First-principles data

We ran ωB97M-V/SMD//B3LYP-D4 on cleavage of the Sn–O bond by the oxygen atom of NH2OH in a Sn(OH)3-OSn(OH)3 cluster representing SnO2 in water (microsolvated by 3 extra waters, 1 mol/L etchant, metal binds the entering ligand first) (remark: this method missed its lab check; the change with temperature is unreliable; the metal has fewer neighbors than in many solids, so may react far more easily than its film; the metal may hold too few waters; ωB97M-V's barriers on metals are below measured ones; forms with a further bridge, which can be much lower, were left out) and found that its Gibbs energy of activation at 80 °C taken as the largest increase from the reactants or any preceding minimum is 41.8 kJ mol⁻¹ and its log10 of the per-bond transition state theory rate in s⁻¹ at 80 °C in 1 M etchant is 6.7.
When the aqueous cleavage of the Si-N bond of SiF3-N(SiH3)2 (a cluster model of silicon nitride) by HF2⁻ (no further explicit waters, etchant at 1 mol/L, associative path) is calculated with ωB97M-V/SMD//B3LYP-D4 (remark: this method missed its lab check; the change with temperature is unreliable; with so few waters the barrier may be far off; ωB97M-V's Si-N barriers are far below those from measured etch rates), the Gibbs energy of activation at 80 °C taken as the largest increase from the reactants or any preceding minimum is 53.3 kJ mol⁻¹ and the log10 of the per-bond transition state theory rate in s⁻¹ at 80 °C in 1 M etchant is 5.0.
When the aqueous cleavage of the In-O bond of In(OH)2(H2O)-OIn(OH)2(H2O) (a cluster model of In2O3) by acid hydrolysis with H3O⁺ (3 further explicit waters, etchant at 1 mol/L, hydrolysis) is calculated with ωB97M-V/SMD//B3LYP-D4 (remark: this method missed its lab check; the change with temperature is unreliable; the metal has fewer neighbors than in many solids, so may react far more easily than its film; the metal may hold too few waters; ωB97M-V's barriers on metals are below measured ones; forms with a further bridge, which can be much lower, were left out), the Gibbs energy of activation at 80 °C taken as the largest increase from the reactants or any preceding minimum is 43.3 kJ mol⁻¹, the log10 of the per-bond transition state theory rate in s⁻¹ at 80 °C in 1 M etchant is 6.5, the Gibbs energy of activation at 160 °C taken as the largest increase from the reactants or any preceding minimum is 42.7 kJ mol⁻¹ and the log10 of the per-bond transition state theory rate in s⁻¹ at 160 °C in 1 M etchant is 7.8.
When Si-H bond cleavage in SiH2(CH3)-H, a cluster model of H-rich SiC or SiCO, by aqueous OH⁻ (3 extra explicit H2O, [etchant] = 1 M, associative pathway) is calculated with ωB97M-V/SMD//B3LYP-D4 (remark: this method missed its lab check; the change with temperature is unreliable), the Gibbs energy of activation at 80 °C taken as the largest increase from the reactants or any preceding minimum is 72.3 kJ mol⁻¹ and the log10 of the per-bond transition state theory rate in s⁻¹ at 80 °C in 1 M etchant is 2.2.
We ran ωB97M-V/SMD//B3LYP-D4 on the aqueous cleavage of the Si-Ge bond of Si(OH)2F-GeH3 (a cluster model of SiGe) by OH⁻ (3 further explicit waters, etchant at 1 mol/L, associative path) (remark: this method missed its lab check; the change with temperature is unreliable; ωB97M-V's barriers for Ge and SiGe are far above those from measured etch rates) and found that its Gibbs energy of activation at 80 °C taken as the largest increase from the reactants or any preceding minimum is 52.2 kJ mol⁻¹ and its log10 of the per-bond transition state theory rate in s⁻¹ at 80 °C in 1 M etchant is 5.2.
When aqueous-phase scission of the yttrium–oxygen bond in Y(OH)2(H2O)-OY(OH)2(H2O) (a molecular model for Y2O3) by the F⁻ ion (microsolvated by 3 extra waters, 1 mol/L etchant, metal binds the entering ligand first) is calculated with ωB97M-V/SMD//B3LYP-D4 (remark: this method missed its lab check; the change with temperature is unreliable; rough, as its top isn't a saddle; the metal has fewer neighbors than in many solids, so may react far more easily than its film; the metal may hold too few waters; ωB97M-V's barriers on metals are below measured ones; forms with a further bridge, which can be much lower, were left out), the Gibbs energy of activation at 80 °C taken as the largest increase from the reactants or any preceding minimum is 28.0 kJ mol⁻¹ and the log10 of the per-bond transition state theory rate in s⁻¹ at 80 °C in 1 M etchant is 8.7.
We ran ωB97M-V/SMD//B3LYP-D4 on the aqueous cleavage of the Si-Si bond of SiF3-SiH(SiH3)2 (a cluster model of silicon) by OH⁻ (3 further explicit waters, etchant at 1 mol/L, associative path) (remark: this method missed its lab check; the change with temperature is unreliable) and found that its Gibbs energy of activation at 80 °C taken as the largest increase from the reactants or any preceding minimum is 54.4 kJ mol⁻¹ and its log10 of the per-bond transition state theory rate in s⁻¹ at 80 °C in 1 M etchant is 4.8.
When the B-O bond-breaking reaction in wet etching of borosilicate glass (modeled as a B(OH)2-OSi(OH)3 cluster) by aqueous H3PO4 (4 extra explicit H2O, [etchant] = 1 M, associative pathway) is calculated with ωB97M-V/SMD//B3LYP-D4 (remark: this method missed its lab check; the change with temperature is unreliable), the Gibbs energy of activation at 80 °C taken as the largest increase from the reactants or any preceding minimum is 63.3 kJ mol⁻¹, the log10 of the per-bond transition state theory rate in s⁻¹ at 80 °C in 1 M etchant is 3.5, the Gibbs energy of activation at 160 °C taken as the largest increase from the reactants or any preceding minimum is 80.5 kJ mol⁻¹ and the log10 of the per-bond transition state theory rate in s⁻¹ at 160 °C in 1 M etchant is 3.3.
When aqueous-phase scission of the silicon–germanium bond in Si(SiH3)2(OH)-GeH3 (a molecular model for SiGe) by the F⁻ ion (3 extra explicit H2O, [etchant] = 1 M, associative pathway) is calculated with ωB97M-V/SMD//B3LYP-D4 (remark: this method missed its lab check; the change with temperature is unreliable; a lower path may exist; ωB97M-V's barriers for Ge and SiGe are far above those from measured etch rates), the Gibbs energy of activation at 80 °C taken as the largest increase from the reactants or any preceding minimum is 57.3 kJ mol⁻¹ and the log10 of the per-bond transition state theory rate in s⁻¹ at 80 °C in 1 M etchant is 4.4.
We ran ωB97M-V/SMD//B3LYP-D4 on the rupture of the Si–N linkage upon H2PO4⁻ attack on SiH(OH)2–NHSiH3 (a molecular model of silicon nitride) in aqueous media (3 extra explicit H2O, [etchant] = 1 M, associative pathway) (remark: this method missed its lab check; the change with temperature is unreliable; ωB97M-V's Si-N barriers are far below those from measured etch rates) and found that its Gibbs energy of activation at 80 °C taken as the largest increase from the reactants or any preceding minimum is 69.5 kJ mol⁻¹, its log10 of the per-bond transition state theory rate in s⁻¹ at 80 °C in 1 M etchant is 2.6, its Gibbs energy of activation at 160 °C taken as the largest increase from the reactants or any preceding minimum is 86.4 kJ mol⁻¹ and its log10 of the per-bond transition state theory rate in s⁻¹ at 160 °C in 1 M etchant is 2.5.
When the aqueous cleavage of the Si-O bond of Si(OH)3-OAs(OH)2 (a cluster model of arsenic-doped oxide) by HF with H3PO4 (with 3 extra water molecules treated explicitly, 1 mol L⁻¹ preassembled etchant, via an associative pathway) is calculated with ωB97M-V/SMD//B3LYP-D4 (remark: this method missed its lab check; the change with temperature is unreliable), the Gibbs energy of activation at 80 °C taken as the largest increase from the reactants or any preceding minimum is 65.3 kJ mol⁻¹, the log₁₀(k_TST/s⁻¹) per bond (80 °C, [preassociated etchant] = 1 M) is 3.2, the Gibbs energy of activation at 160 °C taken as the largest increase from the reactants or any preceding minimum is 84.3 kJ mol⁻¹ and the log₁₀(k_TST/s⁻¹) per bond (160 °C, [preassociated etchant] = 1 M) is 2.8.
We ran ωB97M-V/SMD//B3LYP-D4 on the cleavage of the Si–N bond of the silicon nitride cluster model SiF3-N(SiH3)2 by H3PO4 in aqueous solution (2 extra explicit H2O, [etchant] = 1 M, associative pathway) (remark: this method missed its lab check; the change with temperature is unreliable; ωB97M-V's Si-N barriers are far below those from measured etch rates) and found that its Gibbs energy of activation at 80 °C taken as the largest increase from the reactants or any preceding minimum is 47.9 kJ mol⁻¹, its log10 of the per-bond transition state theory rate in s⁻¹ at 80 °C in 1 M etchant is 5.8, its Gibbs energy of activation at 160 °C taken as the largest increase from the reactants or any preceding minimum is 65.2 kJ mol⁻¹ and its log10 of the per-bond transition state theory rate in s⁻¹ at 160 °C in 1 M etchant is 5.1.
When the aqueous cleavage of the Si-Br bond of Si(SiH3)3-Br (a cluster model of silicon after a halogen's etch) by HF (4 further explicit waters, etchant at 1 mol/L, associative path) is calculated with ωB97M-V/SMD//B3LYP-D4 (remark: this method missed its lab check; the change with temperature is unreliable; rough, as its top isn't a saddle), the Gibbs energy of activation at 80 °C taken as the largest increase from the reactants or any preceding minimum is 39.5 kJ mol⁻¹ and the log10 of the per-bond transition state theory rate in s⁻¹ at 80 °C in 1 M etchant is 7.0.
We ran ωB97M-V/SMD//B3LYP-D4 on the aqueous cleavage of the Si-C bond of SiF3-C2H5 (a cluster model of a low-k film, as made or after a plasma) by HF2⁻ (3 further explicit waters, etchant at 1 mol/L, associative path) (remark: this method missed its lab check; the change with temperature is unreliable) and found that its Gibbs energy of activation at 80 °C taken as the largest increase from the reactants or any preceding minimum is 121.4 kJ mol⁻¹ and its log10 of the per-bond transition state theory rate in s⁻¹ at 80 °C in 1 M etchant is -5.1.
When aqueous Si-N scission with HF as the etching species (Si(NH2)3-NHBH2 cluster for SiBN) (3 extra explicit H2O, [etchant] = 1 M, associative pathway) is calculated with ωB97M-V/SMD//B3LYP-D4 (remark: this method missed its lab check; the change with temperature is unreliable; probably overstates the barrier, as another protonated group would leave first; ωB97M-V's Si-N barriers are far below those from measured etch rates), the Gibbs energy of activation at 80 °C taken as the largest increase from the reactants or any preceding minimum is 93.4 kJ mol⁻¹ and the log10 of the per-bond transition state theory rate in s⁻¹ at 80 °C in 1 M etchant is -1.0.
We ran ωB97M-V/SMD//B3LYP-D4 on the reaction of F⁻ with SiF3-SiF3 in water breaking the Si-Si bond (cluster model of Si) (3 extra explicit H2O, [etchant] = 1 M, associative pathway) (remark: this method missed its lab check; the change with temperature is unreliable) and found that its Gibbs energy of activation at 80 °C taken as the largest increase from the reactants or any preceding minimum is 43.8 kJ mol⁻¹ and its log10 of the per-bond transition state theory rate in s⁻¹ at 80 °C in 1 M etchant is 6.4.